Computed values

SevenNet-l3i5 (machine-learned potential) run on As2Br3Ca6Cl3 (P-4m2, No. 115) finished: volume per atom = 28.9 Å³ per atom
SevenNet-l3i5 (machine-learned potential) run on FeCo7 (P-6m2) finished: K0 = 112 GPa
LDA+SOC run on MoS3Se4TeW3 (Pm, No. 6) (remark: doubtful: it includes the strain energy of another functional's geometry) finished: E_mix (ref. W3MoSe4Te4 and W3MoSe4S4, both Pm) = 7.484 meV atom⁻¹
HSE06 run on Hf2O8TiZr (Pm, No. 6), V_{Hf}^{×} defect (site 1 of 2), 24-atom cell finished: calculated widest gap in the density of states around EF = 2.154 eV, calculated occupied-unoccupied gap = 0.390 eV, net spin magnetic moment per cell = 4 μB, highest spin magnetic moment among all atomic sites = 0.825 μB